First-principles data

a single gas-phase pair of neutral Al and K atoms (lowest-energy state found, separate α and β spatial orbitals) was studied in scalar-relativistic ωB97M-V (remark: unlike r2SCAN's), where its twice the total spin projection (2S_z) at 0.15 Å equals 0.00, its twice the total spin projection (2S_z) at 0.5 Å equals 2, its twice the total spin projection (2S_z) at 0.6 Å equals 2, its twice the total spin projection (2S_z) at 0.7 Å equals 2 and its twice the total spin projection (2S_z) at 0.8 Å equals 2.

A substitutional Cu dopant in diamond cubic Si (charge +1, spin 1, about C3v symmetry, nucleus: Si with 4 Si at 2.35 to 2.36 Å, 5.94 Å from the atom with the most spin, mean of 6 alike) was studied in r2SCAN on HSE06 geometries (remark: the ground state is unsure), where its atomic spin population (Voronoi partitioning) equals 0.031 electrons.

Within r2SCAN-D4//ωB97X-D3(BJ), the gas-phase dissociative ionization e⁻ + AlCl2(StBu) → AlCl2 + StBu⁺ (rearranged) + 2 e⁻ (remark: not checked against measurements) is found to have a thermochemical threshold E<sub>th</sub>(0 K) of 9.92 eV.

CH<sub>2</sub>C(O)CHCO* → CH<sub>2</sub>C(CH)O* + CO* on Rh(111) was studied in rev-vdW-DF2 (remark: not checked against measurements), where its reaction energy with each species adsorbed separately equals -0.26 eV.

HfO<sub>2</sub>:Ce (Pca2₁, Ce on 6.25% of cation sites) ((001) film, biaxial strain ε = -1%, one Hf<sub>30</sub>Ce<sub>2</sub>O<sub>64</sub> quasirandom cell, lowest-lying unconstrained +P to −P path found, 32 f.u.) was studied in HSE06 on r2SCAN+rVV10 geometries (remark: not checked against measurements), where its barrier height for polarization switching equals 41.6 meV per formula unit.

tetragonal (P42/nmc) ZrO<sub>2</sub> doped with 37.5 at.% Sn (cation basis) (relaxed lattice parameters and positions (zero stress), one Zr<sub>20</sub>Sn<sub>12</sub>O<sub>64</sub> SQS, no configurational averaging) was studied in DFT-PBEsol (remark: not checked against measurements), where its min(a<sub>pc</sub>, b<sub>pc</sub>, c<sub>pc</sub>) equals 5.070 Å, its intermediate pseudocubic lattice constant equals 5.079 Å and its longest pseudocubic lattice constant equals 5.324 Å.

gaseous WO(NEt2)4 was studied in PBE0-D3(BJ), where its distance from the central W to the ligand O atom equals 1.706 Å, its distance from the central W to the ligand N atom equals 1.996 Å, its central W atomic charge from intrinsic atomic orbitals equals 1.68 e and its net atomic charge of the central tungsten atom by Bader partitioning equals 2.75 e.

the gas-phase dissociation NMe2⁺ → MeN=CH2 + H⁺ (parent molecule: dimethylaminyl radical) was studied in ωB97M-V//ωB97X-D3(BJ) (remark: not checked against measurements; a ground state's spin is unsure; the ion is taken intact, though it has a lower isomer), where its ΔE<sub>diss</sub>(0 K) equals 6.09 eV.

the reaction Ru(PhEt)(chd)* → Ru(chd)* + PhEt* on Ru(10-11) (PhEt: ethylbenzene, chd: 1,3-cyclohexadiene) was studied in RPBE//rev-vdW-DF2 (remark: this method puts whole depositions too far uphill), where its reaction energy with each species adsorbed separately equals -2.04 eV.

A surface Ti atom (bonded to 7 Si, and to C and Co of the adsorbate; 0.1 Å below the adsorbate-free surface's top heavy atom) beside intact adsorbed CoCp(CO)2 on bare C54-TiSi2(001) (coverage 0.64 per nm²) was studied in RPBE ΔSCF on r2SCAN+rVV10 geometries (remark: its lab check passed, but had no case like this; the thin slab distorts; the surface is metastable, as it has a lower form; at best metastable, as a reacted form is lower; a bond of the surface opens), where its titanium 2p3/2 core-electron binding energy shift (ΔCEBE) from the same level in the substrate equals 0.49 eV.

Within PBE0-D3(BJ)//ωB97X-D3(BJ), gaseous Si(O)H2 (name: dihydridooxosilicon) (remark: not checked against measurements) is found to have an EA_vert of 0.47 eV, an adiabatic electron affinity of 0.93 eV and a vertical electron detachment energy of the anion of 1.68 eV.

Within PBE0-D3(BJ)//ωB97X-D3(BJ), the gas-phase DI channel e⁻ + OsO<sub>3</sub>F → 2e⁻ + OsO<sub>3</sub>⁺ + F (remark: not checked against measurements) is found to have a thermochemical threshold E<sub>th</sub>(0 K) of 13.91 eV.

Within RPBE, an Cu adatom on the (110) surface of fcc Cu (unreconstructed surface) (remark: not checked against measurements) is found to have an E^f with respect to bulk of 0.30 eV.

Ca-Ti co-doped wurtzite GaN with 8.33% Ca and 8.33% Ti on the cation sites ((0001) film, biaxial strain ε = -2%, one quasi-random cation arrangement in a Ga<sub>40</sub>Ca<sub>4</sub>Ti<sub>4</sub>N<sub>48</sub> cell) was studied in DFT-PBEsol (remark: not checked against measurements), where its √(C<sub>33</sub>^D/ρ) equals 7.59 km s⁻¹.

the gas-phase ion-pair formation e⁻ + Ge(OMe)2 → Ge(OMe)⁺ + OCH3⁻ + e⁻ was studied in ωB97M-V//ωB97X-D3(BJ) (remark: not checked against measurements), where its thermochemical threshold E<sub>th</sub>(0 K) equals 8.86 eV.

Within ωB97M-V//r2SCAN+rVV10 with a CCSD(T) cluster correction, the etch step (*CH2)(*O)2SiF + H(g) → (*O)2SiF• + *CH3 (H• breaking the Si-C back bond, from the C side; CH2 in place of one of the site's O neighbours) on α-cristobalite SiO2(101) with 4.9 single silanols per nm² (1.63 nm² cell) (remark: this method missed its lab check on barriers; semilocal DFT tends to lower or remove radicals' barriers) is found to have an intrinsic barrier from the adsorbed state of 1.50 eV, a ΔE<sub>TS</sub> (relative to the separated reactants) of 1.50 eV and an overall activation energy, taken as the largest climb from any state to a later one of 1.50 eV.

Within LAK ΔSCF on r2SCAN geometries, an O atom (of a hydroxyl; neighbours In at 2.19 Å (which has 6 O), In at 2.21 Å (6 O), In at 2.44 Å (6 O); H at 0.966 Å; 0.97 Å from the defect) at interstitial H (charge +1; as a hydroxyl; nearest metals Zn at 2.3 Å, In at 2.6 Å, In at 2.7 Å, In at 2.7 Å and Zn at 3.0 Å) in In-Ga-Zn oxide (amorphous, 5:1:3 metal atomic ratio) (remark: a learned potential made the glass; without the cell's charged background, about 0.2 eV higher per unit of positive charge) is found to have a ΔE<sub>B</sub>(O 1s) with respect to the pristine-film O average of 1.90 eV.

Within DFT-r2SCAN, an O atom (bonded to 4 In; 3.24 Å from the defect) at interstitial H (charge -1; as a hydroxyl; nearest metals In at 2.5 Å, In at 2.7 Å, Zn at 2.8 Å, Zn at 2.8 Å and In at 2.9 Å) in In-Ga-Zn oxide (amorphous, 2:1:1 metal atomic ratio) (remark: not checked against measurements; a learned potential made the glass; the structure isn't a minimum in HSE06; metals trap two of the electrons, and in HSE06 such forms are almost never as stable as charge +1; includes a lasting rearrangement of the glass; without the cell's charged background, about 0.2 eV higher per unit of positive charge; with the core hole its sign may differ) is found to have an initial-state O 1s core-level binding energy shift relative to the O average in the defect-free film of 0.07 eV and an initial-state ΔBE(O 1s) vs. the same atom without the defect of -0.07 eV.

Within LAK, intermetallic La<sub>7</sub>Pt<sub>3</sub> in P6<sub>3</sub>mc (r2SCAN-optimized geometry) is found to have an a-axis ρ₀λ figure of merit in the constant-mean-free-path approximation of 37.5 ×10⁻¹⁶ Ω m², a product of bulk resistivity and electron mean free path for current along c, with constant mean free path of 26.9 ×10⁻¹⁶ Ω m² and a resistivity scaling figure of merit ρλ (constant-λ approximation, from orientation-averaged σ) of 33.1 ×10⁻¹⁶ Ω m².

N on O's site in amorphous In-Ga-Zn oxide (In:Ga:Zn = 5:1:6) (Fermi level at the conduction band minimum, against ½N2 and ½O2) was studied in DFT-HSE06 (remark: a learned potential made the glass; not checked against measurements, and a related check on crystals missed; a single hole may be bound too weakly), where its formation energy spread (1σ) over sites at charge 0 equals 0.22 eV.

the silylation channel of the gas-phase SiH<sub>2</sub>Cl<sub>2</sub> + Si<sub>2</sub>Cl<sub>6</sub> reaction leading to SiH<sub>2</sub>ClSiCl<sub>3</sub> + SiCl<sub>4</sub> was studied in ωB97X-D3(BJ), where its distance between the Si and Cl atoms of the reacting bond in the first reactant equals 2.04 Å, its Mayer bond index for the Si-Cl bond that reacts in the first reactant equals 1.18, its q(Si) (Hirshfeld, reactant 1) equals 0.35 e, its bond length r(Si–Si) for the reacting bond of reactant 2 equals 2.31 Å, its Mayer bond index of the reacting Si–Si bond of the second reactant equals 0.90 and its Hirshfeld charge of the reacting Si atom in the second reactant equals 0.24 e.

the gas-phase dissociation Si3H8⁻ → SiH(SiH3)2 + H⁻ was studied in ωB97M-V//ωB97X-D3(BJ) (remark: not checked against measurements; the ion is at best metastable), where its ΔE<sub>diss</sub>(0 K) equals 2.78 eV.

a free-standing (111) film of 5 cation layers cut from polar orthorhombic (Pca21) HfO2 (polar axis c, with 2 × (O replaced by NH) on each face per 45 Å² cell) was studied in LDA on r2SCAN+rVV10 geometries (remark: not checked against measurements; includes the effect of the field from its faces' net charge), where its surface excess energy per unit area, averaged over the top and bottom surfaces and referenced to the crystal and free NH<sub>3</sub> and H<sub>2</sub>O at 0 K equals 2.266 J m-2, its E<sub>rel</sub> w.r.t. bulk monoclinic P21/c, NH<sub>3</sub>(g) and H<sub>2</sub>O(g) at 0 K equals 683.8 meV per cation and its E(products) − E(reactants) per O replaced by NH when the bare slab reacts with NH<sub>3</sub> and liberates H<sub>2</sub>O equals 0.837 eV.

Within PBEsol on HSE06 geometries, a gallium–phosphorus divacancy (V<sub>Ga</sub>–V<sub>P</sub>) in zinc-blende GaP (charge -1, spin 1/2, about Cs symmetry, nucleus: Ga with 3 P at 2.31 to 2.32 Å, 4.21 Å from the atom with the most spin) (remark: this charge is never the stable one; the isotropic part lacks core polarization) is found to have a gallium-69 contact hyperfine constant of 48.7 MHz and a b(⁶⁹Ga) (axial hf term, A∥ = a + 2b) of 27.2 MHz.